First-principles data

* pristine Si(100) in the p(2×2) asymmetric-dimer structure, one impact of a neutral 25 eV C atom, target at 0 K, bombarded at normal incidence, line of incidence 1.79 Å from Si in the surface plane and 0.84 Å from Si 1.4 Å beneath it, depth zero at the highest host atom, negative on the vacuum side: r²SCAN molecular dynamics (remark: one trajectory, not a mean) distance from the projectile to the nearest atom at 18.4 fs 1.21 Å, distance from the projectile to the nearest atom at 19 fs 1.21 Å, distance from the projectile to the nearest atom at 39.3 fs 1.36 Å, distance from the projectile to the nearest atom at 71.4 fs 1.71 Å, distance from the projectile to the nearest atom at 163.8 fs 1.56 Å, distance from the projectile to the nearest atom at 286.3 fs 1.87 Å
* bare TiN(100), one impact of a neutral 15 eV Ar atom, incident along the normal, on a line that passes 1.08 Å from N at the top and 1.12 Å from Ti 0.2 Å below the top, slab at 0 K, depths below the host's highest atom, negative above it: r²SCAN molecular dynamics (remark: one trajectory, not a mean) distance from the projectile to the nearest atom at 61.5 fs 2.35 Å, distance from the projectile to the nearest atom at 81.2 fs 2.51 Å, distance from the projectile to the nearest atom at 98 fs 3.01 Å, distance from the projectile to the nearest atom at 112 fs 3.43 Å, distance from the projectile to the nearest atom at 126.1 fs 3.74 Å, distance from the projectile to the nearest atom at 140.1 fs 4.06 Å
* clean W(110) surface, one impact of a neutral 50 eV Ar atom, incident angle 55° (0° = normal), undeflected path 1.28 Å from one W and 1.59 Å from a second, both in the top layer, sample at 0 K, depths referenced to the topmost host atom, negative outward: r²SCAN molecular dynamics (remark: one trajectory, not a mean) distance from the projectile to the nearest atom at 26 fs 2.19 Å, distance from the projectile to the nearest atom at 30.4 fs 1.76 Å, distance from the projectile to the nearest atom at 33.3 fs 1.63 Å, distance from the projectile to the nearest atom at 44.7 fs 2.07 Å, distance from the projectile to the nearest atom at 62.7 fs 2.50 Å, distance from the projectile to the nearest atom at 84.8 fs 3.56 Å
* amorphous SiO2 with 1.4 free OH per nm², one impact of a neutral 50 eV Ar atom, incident at 30° from the normal, on a line that passes 1.65 Å from O 0.6 Å below the top and 1.90 Å from Si 1.2 Å below the top, slab at 0 K, depths below the host's highest atom, negative above it: r²SCAN molecular dynamics (remark: one trajectory, not a mean; a learned potential made the glass) distance from the projectile to the nearest atom at 26.7 fs 2.15 Å, distance from the projectile to the nearest atom at 31.2 fs 2.21 Å, distance from the projectile to the nearest atom at 53.6 fs 1.74 Å, distance from the projectile to the nearest atom at 60.5 fs 1.48 Å, distance from the projectile to the nearest atom at 96.5 fs 2.14 Å, distance from the projectile to the nearest atom at 240.5 fs 3.16 Å
* unsupported monolayer graphene, one impact of a neutral 50 eV Ar atom, normal incidence, impact parameters 1.10 and 1.11 Å to two top-layer C atoms, slab at 0 K, depth measured from the topmost host atom, positive inward: r²SCAN molecular dynamics (remark: one trajectory, not a mean) distance from the projectile to the nearest atom at 30.8 fs 1.93 Å, distance from the projectile to the nearest atom at 50.4 fs 2.35 Å, distance from the projectile to the nearest atom at 131.9 fs 2.82 Å, distance from the projectile to the nearest atom at 224 fs 3.64 Å, distance from the projectile to the nearest atom at 310.5 fs 2.98 Å, distance from the projectile to the nearest atom at 355.4 fs 3.71 Å
* GaN(0001) with 75% of a monolayer of Cl, counted per top Ga atom, one impact of a neutral 25 eV Ar atom, projectile launched perpendicular to the surface, aimed to miss chlorine at height 1.8 Å by 1.42 Å and gallium at depth 0.1 Å by 0.16 Å, 0 K substrate, negative depths lie above the highest host atom: r²SCAN molecular dynamics (remark: one trajectory, not a mean) distance from the projectile to the nearest atom at 42.8 fs 1.84 Å, distance from the projectile to the nearest atom at 49.3 fs 1.80 Å, distance from the projectile to the nearest atom at 81.9 fs 2.43 Å, distance from the projectile to the nearest atom at 118.4 fs 3.03 Å, distance from the projectile to the nearest atom at 152.1 fs 3.13 Å, distance from the projectile to the nearest atom at 185.8 fs 3.71 Å
* chlorinated monoclinic HfO2(-111) with 2.3 terminal and 6.9 bridging Cl per nm², one impact of a neutral 25 eV Ar atom, incident along the surface normal, impact point 0.1 Å from the centre of the widest gap among the topmost atoms, path 0.14 Å from O at 0.6 Å below the top and 1.89 Å from Hf at 0.1 Å below the top, substrate at 0 K, depths relative to the highest host atom, positive downward: r²SCAN molecular dynamics (remark: one trajectory, not a mean) distance from the projectile to the nearest atom at 39.9 fs 1.76 Å, distance from the projectile to the nearest atom at 41.8 fs 1.74 Å, distance from the projectile to the nearest atom at 86.1 fs 2.33 Å, distance from the projectile to the nearest atom at 158.7 fs 2.95 Å, distance from the projectile to the nearest atom at 221.7 fs 3.44 Å, distance from the projectile to the nearest atom at 263.7 fs 4.13 Å
* β-Si3N4(0001) with 6.0 NH2 and 6.0 NH per nm², one impact of a neutral 25 eV Ar atom, incident along the normal, on a line that passes 1.55 Å from H 0.1 Å above the top and 0.40 Å from H 0.8 Å below the top, slab at 0 K, depths below the host's highest atom, negative above it: r²SCAN molecular dynamics (remark: one trajectory, not a mean) distance from the projectile to the nearest atom at 1.2 fs 2.99 Å, distance from the projectile to the nearest atom at 7.1 fs 2.46 Å, distance from the projectile to the nearest atom at 13 fs 2.04 Å, distance from the projectile to the nearest atom at 19 fs 1.73 Å, distance from the projectile to the nearest atom at 26 fs 1.78 Å, distance from the projectile to the nearest atom at 28.7 fs 1.75 Å
* bare Si0.5Ge0.5(100), with buckled dimers (p(2×2)), one impact of a neutral 35 eV Ar atom, incident along the normal, aimed at a point 0.1 Å from the highest Si atom, on a line that passes 0.10 Å from Si 0.9 Å below the top and 1.97 Å from Ge 3.1 Å below the top, slab at 0 K, depths below the host's highest atom, negative above it: r²SCAN molecular dynamics (remark: one trajectory, not a mean) distance from the projectile to the nearest atom at 38.6 fs 2.45 Å, distance from the projectile to the nearest atom at 62.6 fs 2.46 Å, distance from the projectile to the nearest atom at 111.4 fs 3.11 Å, distance from the projectile to the nearest atom at 156.4 fs 2.84 Å, distance from the projectile to the nearest atom at 204.4 fs 3.18 Å, distance from the projectile to the nearest atom at 246.4 fs 4.07 Å
* reconstructed amorphous Al2O3 with F, one impact of a neutral 35 eV Ar atom, 0° incidence (along the normal), aimed 0.1 Å from the top Al atom, passing an F 1.3 Å above the top at 0.84 Å and an Al at the top at 0.10 Å, slab temperature 0 K, depths from the uppermost host atom, positive into the slab: r²SCAN molecular dynamics (remark: one trajectory, not a mean; a learned potential made the glass) distance from the projectile to the nearest atom at 1 fs 3.23 Å, distance from the projectile to the nearest atom at 6 fs 2.61 Å, distance from the projectile to the nearest atom at 11 fs 2.02 Å, distance from the projectile to the nearest atom at 16.1 fs 1.60 Å, distance from the projectile to the nearest atom at 18.2 fs 1.56 Å, distance from the projectile to the nearest atom at 22.9 fs 1.83 Å